First-principles data

Formula	Space group	Theory	Calculated VBM–CBM gap [eV]
NaCu3Te2	R-3m	r2SCAN+rVV10	0.63
La$_{3}$SbTe$_{3}$	C2	HSE06 hybrid DFT	0.95
Cs2TiVBr6	P-3m1	r2SCAN+U	2.08
Cs$_{2}$PdSb$_{2}$	I4/m	r2SCAN meta-GGA	0.73
silicon pyrophosphate	P6$_{3}$/m	DFT (PBE)	5.76
Sr$_{3}$ZnSb$_{2}$O$_{9}$	P$\bar{3}$m1	r2SCANh	2.52
SrCuAs	P6$_{3}$/mmc	r2SCAN+rVV10	0.09
K$_{2}$NaIF$_{2}$	Pnma	HSE06 hybrid DFT	3.68
GaAlPoTe$_{4}$	I$\bar{4}$	DD-RSH-CAM with spin-orbit coupling	1.52
Sc$_{2}$ZrP$_{2}$	P$\bar{3}$m1	rev-vdW-DF2	0.00
Gd$_{2}$PdAu	Fm$\bar{3}$m	DFT (PBE)	0.00
PdTlPb$_{6}$	P4bm	r2SCAN meta-GGA	0.00